Within LDA, AlGa5N6 (P3m1) is found to have a density of 5.839 g/cm³, a mean distance to the nearest neighbour of 1.912 Å, a lattice constant a of 3.139 Å, a lattice constant c of 15.32 Å and a mean distance from the Al site to its 4 nearest neighbours of 1.894 Å.

ZrGeSi2O8 (P2/m) was studied in PET-OMat-S (machine-learned potential), where its volume equals 9.7 Å³/atom.

Within PET-OMat-S (machine-learned potential), Co2Ni2Al3 (R-3m) is found to have a lowest optical phonon at the zone centre (negative if imaginary) of 69.34 cm⁻¹.

Within PBEsol, HfZr2TiSe8 (R3m) (at 2 GPa) is found to have a density of states within about 0.4 eV of the Fermi level of 0.413 states/eV per atom.

Within PBEsol, ordered ZnS0.5Se0.5 (P3m1) (P3m1 ordering, 25% unlike pairs) is found to have a volume of 20.8 Å³/atom.

Within PBEsol, TiHf2NbO8 (P2) is found to have a volume of 13.0 Å³/atom.

PdAuPb4 (I422) ((001) plane strained biaxially by +1.2%) was studied in PBEsol, where its density of states within about 0.2 eV of the Fermi level equals 0.451 states/eV per atom.

Within SevenNet-l3i5 (machine-learned potential), Ge3Si11 (Imm2) is found to have a volume of 21.1 Å³/atom.

Mg5Cd2O7 (I4/mmm) ((001) plane strained biaxially by -3%) was studied in PBE, where its lattice constant a equals 3.063 Å, its lattice constant c equals 31.95 Å, its density equals 5.079 g/cm³, its mean distance to the nearest neighbour equals 2.123 Å, its shortest distance from Cd to its first shell of neighbours equals 2.166 Å and its longest distance from Cd to its first shell of neighbours equals 2.433 Å.

C40 vanadium disilicide ((0001) plane strained biaxially by +2%) was studied in PBEsol, where its lattice constant a equals 4.616 Å, its lattice constant c equals 6.280 Å, its density equals 4.604 g/cm³, its mean distance to the nearest neighbour equals 2.474 Å, its shortest distance from V to its first shell of neighbours equals 2.490 Å and its longest distance from V to its first shell of neighbours equals 2.696 Å. As measured, unstrained VSi2 (hexagonal, P6222) has a = 4.571 Å and a density of 4.7 g/cm³.

Cd2Zn6S7Se (Cm) ((010) plane strained biaxially by +1.5%) was studied in Stillinger-Weber (force field), where its energy relative to the unstrained cell equals 3.861 meV/atom and its mean in-plane stress, positive in tension equals 1.879 GPa.

Within LDA, Mn3PtCu2Al6 (P2/m) (at 4.5 GPa) is found to have a net moment of 0.48 μB/atom.